Simulation summary

GGA-PBEsol run on Ga5SbAs6 [P3m1], on the lattice of Ga5AlAs6 finished: calculated band gap = 0.00 eV
PBE+SOC run on AlCd2 [I4/mmm, #139], on the lattice of AlAu2 finished: density of states within about 0.2 eV of the Fermi energy = 0.376 states/eV per atom
GFN1-xTB (tight binding) run on Ge5Si2Sn [P3m1, #156], -1.5% uniaxial strain along [0001], other dimensions held finished: density of states within about 0.2 eV of the Fermi energy = 0.107 states/eV per atom, strain energy = 2.371 meV atom⁻¹, uniaxial stress (tension positive) = -2.061 GPa
SevenNet-0 (machine-learned potential) run on Ba3O9RuTi2 [P4/mmm, #123] (remark: without LO-TO splitting) finished: highest optical phonon frequency at Γ = 585 1/cm
vdW-DF-C09 run on CoCu [R-3m, #166] finished: net magnetization = 0.74 Bohr magnetons per atom
r2SCAN meta-GGA run on AsBaClSr [P4/mmm, #123] finished: calculated band gap = 0.00 eV
WC run on PbSrTi2O6 [P4mm], +1.5% uniaxial strain along [110] finished: mh* (harmonic average over directions) = 1.481 mₑ, strain energy = 2.166 meV atom⁻¹, uniaxial stress (tension positive) = 3.853 GPa
PET-OMat-S (machine-learned potential) run on CoGa5Tb [P4/mmm, #123], +3.6% biaxial strain in the (100) plane, other dimensions held finished: strain energy = 26.53 meV atom⁻¹, average in-plane stress (tensile positive) = 6.067 GPa
PET-OMat-S (machine-learned potential) run on InMn3Zn2 [P4/mmm, #123] finished: second-order elastic constant C44 = 76.65 GPa
optB88-vdW run on STeW [P-3m1, #164], P-3m1 order with 15% unlike pairs (remark: doubtful: it includes the strain energy of another functional's geometry) finished: energy relative to the P-3m1 ordering with 10% unlike pairs = 6.857 meV atom⁻¹
MACE-MPA-0 (machine-learned potential) run on CaPbSe2 [R-3m, #166] finished: ΔHf = -1.28 eV atom⁻¹
DFT-LDA run on zirconium disulfide (ZrS2), isolated sheet, +1.5% uniaxial strain along a shortest lattice vector, other dimensions held finished: strain energy = 1.719 meV atom⁻¹, uniaxial stress (tension positive) = 1.178 N/m
GGA-PBEsol run on BaAl2ZrO6 [R32] finished: V/N = 10.8 Å^3/atom
r2SCAN meta-GGA run on Ba3O9SnTi2 [Cmmm, #65], +1.12% shear strain between [010] and [100] (remark: doubtful) finished: CBM effective mass = 1.57 mₑ
GGA-PBEsol run on C2SiTi [P63mc, #186], -1.5% biaxial strain in the (0001) plane finished: mh* (harmonic average over directions) = 0.449 mₑ, strain energy = 6.189 meV atom⁻¹, average in-plane stress (tensile positive) = -5.359 GPa
GGA-PBEsol run on titanium monosilicide (TiSi) [Pm-3m, #221], at 1.5 GPa finished: a-axis length = 3.067 Å, D_calc = 4.370 g/cc, average nearest-neighbor distance ⟨dNN⟩ = 2.656 Å, average Ti-site bond length (8 nearest neighbors) = 2.656 Å; vs measured: TiSi (orthorhombic, Pnma) at ambient pressure: density = 4.32 g/cm³ (theoretical density)
r2SCAN meta-GGA run on perovskite barium zirconium sulfide [Pnma, #62], +2% biaxial strain in the (100) plane (remark: without LO-TO splitting) finished: highest optical phonon frequency at Γ = 364 1/cm
GGA-PBEsol run on MgCdZn2O4 [P3m1] finished: ΔHf = -1.65 eV atom⁻¹
GGA-PBE run on rock-salt indium nitride [Fm-3m, #225], started as Cmcm finished: density of states within about 0.4 eV of the Fermi energy = 0.038 states/eV per atom, energy relative to zinc blende = 204.4 meV atom⁻¹
r2SCAN+D3(BJ) run on AlBNP [P-6m2, #187] finished: calculated band gap = 0.98 eV
GGA-PBEsol run on AgNi2In [F-43m] finished: ΔHf = 0.09 eV atom⁻¹
DFT-LDA run on AsBGaN [P3m1, #156], at 1 GPa finished: density of states within about 0.2 eV of the Fermi energy = 0.198 states/eV per atom
DFT-LDA run on Se4SnZr [C2/m, #12] finished: V/N = 24.2 Å^3/atom
PET-OMAD-S+D3(BJ) (machine-learned potential) run on Cd3ZnTe2Se2 [Amm2] finished: V/N = 28.5 Å^3/atom
GGA-PBEsol run on SbSi [P-6m2, #187] finished: V/N = 21.3 Å^3/atom
RPBE run on bismuth chloride oxide (BiOCl), isolated sheet finished: IP = 7.56 eV
GGA-PBEsol run on Na3Li2F5 [R-3m], +1.5% uniaxial strain along [0001] finished: strain energy = 0.539 meV atom⁻¹, uniaxial stress (tension positive) = 1.444 GPa
GGA-PBEsol run on In5P4Sb [R3m], +2% biaxial strain in the (11-20) plane finished: calculated band gap = 0.00 eV
PET-OMat-S (machine-learned potential) run on Ti3Co3GeSi2 [P-6] finished: K0 = 173 GPa
rev-vdW-DF2 run on Cl2FeN2V [P-6m2, #187], -2% uniaxial strain along [1-100] finished: mean ε_trans = 0.547 %
r2SCAN meta-GGA run on PtCu6 [R-3m], -3% biaxial strain in the (0001) plane finished: V/N = 11.8 Å^3/atom
GGA-PBEsol run on Cr4FeMnS8 [F-43m, #216] (remark: not the ground state) finished: density of states within about 0.4 eV of the Fermi energy = 0.521 states/eV per atom, spin polarization ratio near the Fermi energy = -20.72 %, maximum site-projected spin moment = 4.016 Bohr magnetons